Computed values

crystal & symmetry & system & theory & remark & base-10 logarithm of the solid solubility of oxygen at 100 °C in atoms per matrix atom & base-10 logarithm of the solid solubility of oxygen at 400 °C in atoms per matrix atom & base-10 logarithm of the solid solubility of oxygen at 800 °C in atoms per matrix atom \\
\hline
RhSi (rhodium monosilicide) & Pnma, orthorhombic & interstitial oxygen atom, under 1 bar each of H2O and H2, if no compound forms & PBEsol on rescaled r2SCAN geometries & not checked against measurements & -39.3 & -22.8 & -15.1 \\
IrAl & Pm-3m & interstitial O, under 1 bar each of H2O and H2, if no compound forms & PBEsol on rescaled r2SCAN geometries & not checked against measurements; the real crystal is probably full of vacancies, unlike this ideal one & -46.3 & -26.4 & -17.0 \\
Ti (titanium) & P63/mmc, hexagonal & O at a vacancy trap site, vacancies in equilibrium, under 1 bar of O2, if no compound forms & PBEsol on rescaled r2SCAN geometries & not checked against measurements; a site further from the vacancy may bind it more; beyond the dilute limit, so only a formal value & 44.2 & 22.8 & 12.9 \\
Ir (iridium) & Fm-3m, cubic & O at a vacancy trap site, vacancies in equilibrium, under 1 bar of O2, if no compound forms & r2SCAN+rVV10 on rescaled r2SCAN geometries & not checked against measurements & -29.8 & -18.3 & -12.9 \\
TiAl (titanium monoaluminide) & P4/mmm, tetragonal & interstitial oxygen atom, under 1 bar each of H2O and H2, if no compound forms & RPBE on rescaled r2SCAN geometries & not checked against measurements; run without spin, though r2SCAN would give the crystal moments; beyond the dilute limit, so only a formal value & 9.1 & 4.1 & 1.9 \\
WC (tungsten monocarbide) & P-6m2, hexagonal & interstitial oxygen atom, under 1 bar of O2, if no compound forms & RPBE on rescaled r2SCAN geometries & not checked against measurements & -39.8 & -24.5 & -17.4 \\
Nb (columbium) & Im-3m, cubic & interstitial oxygen atom, under 1 bar each of H2O and H2, if no compound forms & r2SCAN meta-GGA & this method missed its lab check on heats of solution; beyond the dilute limit, so only a formal value & 25.9 & 13.7 & 8.2 \\
Ru & P63/mmc & O trapped at a vacancy, vacancies in equilibrium, under 1 bar each of H2O and H2, if no compound forms & RPBE on rescaled r2SCAN geometries & not checked against measurements & -54.5 & -31.1 & -20.0 \\
Os (osmium) & P63/mmc, hexagonal & O at a vacancy trap site, vacancies in equilibrium, under 1 bar of O2, if no compound forms & r2SCAN meta-GGA & not checked against measurements & -36.4 & -22.2 & -15.6 \\
Ni-Al compound Ni2Al3 & P-3m1, trigonal & interstitial oxygen atom, under 1 bar each of H2O and H2, if no compound forms & r2SCAN meta-GGA & not checked against measurements; beyond the dilute limit, so only a formal value & 2.2 & 0.6 & 0.0 \\
Ag (metallic silver) & Fm-3m, cubic & O at a vacancy trap site, vacancies in equilibrium, under 1 bar of O2, if no compound forms & PBEsol on rescaled r2SCAN geometries & not checked against measurements & -10.6 & -7.2 & -5.6 \\
Co & Fm-3m & interstitial O, ferromagnetic, under 1 bar each of H2O and H2, if no compound forms & r2SCAN on rescaled RPBE geometries & the same calculation in RPBE missed its lab check on heats of solution; this functional tends to overestimate metals' moments & -29.1 & -17.0 & -11.3 \\
TiSi2 (titanium disilicide) & Fddd, orthorhombic & interstitial oxygen atom, under 1 bar each of H2O and H2, if no compound forms & PBEsol on rescaled r2SCAN geometries & not checked against measurements & -21.4 & -12.8 & -8.6 \\
Rh (elemental rhodium) & Fm-3m, cubic & O at a vacancy trap site, vacancies in equilibrium, under 1 bar each of H2O and H2, if no compound forms & RPBE on rescaled r2SCAN geometries & not checked against measurements & -52.8 & -29.8 & -18.9 \\
RuAl (ruthenium monoaluminide) & Pm-3m, cubic & interstitial oxygen atom, under 1 bar of O2, if no compound forms & r2SCAN meta-GGA & not checked against measurements; beyond the dilute limit, so only a formal value & 8.5 & 2.7 & 0.0 \\
Cu (copper) & Fm-3m, cubic & interstitial oxygen atom, under 1 bar of O2, if no compound forms & r2SCAN meta-GGA & this method missed its lab check on heats of solution & -5.7 & -5.2 & -4.9 \\